Task: estimate the r2SCAN meta-GGA result for VSi4C5 [R3m].
Answer: electronic density of states near the Fermi level (within about 0.2 eV) 0.136 states/eV per atom, spin polarisation near the Fermi level 71.12 % and largest local magnetic moment (spin contribution) 0.772 Bohr magnetons

Task: estimate the DFT (PBEsol) result for Ag3In [I4/mmm] (+1.6% uniaxial strain along [001]).
Answer: electronic density of states near the Fermi level (within about 0.2 eV) 0.299 states/eV per atom, average electron speed at the Fermi level 12.11 10⁵ m/s, E_strained − E_unstrained 0.611 meV per atom and stress along the uniaxial loading direction (positive for tension) 0.445 GPa